Calculated properties

Task: estimate the HSE06 result for Co$_{3}$Ni$_{3}$Pt$_{2}$ in Pmmm, orthorhombic (SL with (m, n) = (1, 1)).
Answer: average DOS within approximately ±0.4 eV of the Fermi level 0.343 states/eV per atom, spin polarisation near the Fermi level -46.02 % and largest atomic spin magnetic moment 2.322 μ_B

Task: estimate the r2SCAN result for NbRuO$_{4}$ in Pmn2$_{1}$, orthorhombic (SL with (m, n) = (2, 2)).
Answer: atomic volume 11.3 Å³/atom

Task: estimate the PBEsol result for ordered YSn$_{0.5}$Ge$_{0.5}$ in Amm2, orthorhombic (SL with (m, n) = (3, 3)).
Answer: average DOS within approximately ±0.4 eV of the Fermi level 0.533 states/eV per atom

Q: What does rev-vdW-DF2 give for Pt₂TeSeS₂ in #156 (2 + 2 superlattice)?
A: The atomic volume is 20.0 Å³/atom.

Task: estimate the MACE-MPA-0 (machine-learned potential) result for HfZrCu$_{2}$Ga$_{2}$ in P$\bar{3}$m1, trigonal (SL with (m, n) = (1, 1)).
Answer: θ$_{D}$ from elastic constants 363.6 K

Q: What does r2SCAN give for Sc$_{2}$AuTl in P4/mmm, tetragonal?
A: The unit-cell edge length a is 3.442 Å, the c is 7.166 Å, the volumetric mass density is 9.606 g/cm3, the average nearest-neighbor distance is 2.979 Å and the mean interatomic distance between thallium and its 14 nearest neighbouring atoms is 3.277 Å.

Q: What does PET-OMAD-S (machine-learned potential) give for ZnGa$_{2}$Se$_{4}$ in P$\bar{4}$2m, tetragonal?
A: The formation energy from the elements is -0.61 eV atom⁻¹.

Q: What does PET-OMAD-S (machine-learned potential) give for HfZrSiGeSe$_{8}$ in P2, monoclinic (SL with (m, n) = (2, 2))?
A: The atomic volume is 21.9 Å³/atom.

Task: estimate the PBEsol result for Fe$_{2}$CoNi in Pmmm, orthorhombic.
Answer: net magnetic moment μ 1.83 Bohr magnetons per atom

Q: What does PET-OMat-S (machine-learned potential) give for NbMoW$_{6}$ in Pmmn, orthorhombic (SL with (m, n) = (2, 2))?
A: The VRH shear modulus G is 119.6 GPa, the Young's modulus E in the Hill approximation is 313.1 GPa, the Poisson's ratio (Hill) is 0.309, the aggregate compressional wave velocity V$_{P}$ is 5.132 km/s, the transverse acoustic velocity v$_{T}$ in polycrystalline form is 2.700 km/s and the θ$_{D}$ from elastic constants is 354.2 K.

Q: What does SevenNet-l3i5 (machine-learned potential) give for Yb$_{2}$PdPtSb$_{2}$ in P$\bar{4}$m2, tetragonal (SL with (m, n) = (1, 1))?
A: The formation energy from the elements is -0.94 eV atom⁻¹.

Task: estimate the r2SCAN result for Cu$_{2}$InAlS$_{2}$TeSe in P1, triclinic (SL with (m, n) = (2, 2)).
Answer: mean interatomic distance between tellurium and its 4 nearest neighbouring atoms 2.629 Å

Task: estimate the r2SCAN result for HfZrTiAlN in Pmma, orthorhombic (SL with (m, n) = (2, 2)).
Answer: average DOS within approximately ±0.4 eV of the Fermi level 0.514 states/eV per atom

Q: What does MS0 give for Ta8MnFeP2 in P422 (1 + 1 superlattice)?
A: The calculated band-gap energy is 0.00 eV.

Q: What does r2SCAN give for NiMoAs$_{2}$ in P6$_{3}$/mmc, hexagonal?
A: The volumetric mass density is 8.329 g/cm3, the average nearest-neighbor distance is 2.438 Å, the unit-cell edge length a is 3.485 Å, the c is 11.54 Å and the mean interatomic distance between nickel and its 6 nearest neighbouring atoms is 2.397 Å.

Task: estimate the MACE-MPA-0 (machine-learned potential) result for Y$_{4}$Ru$_{2}$Zn$_{2}$BC in Pmma, orthorhombic (SL with (m, n) = (2, 2)).
Answer: atomic volume 19.9 Å³/atom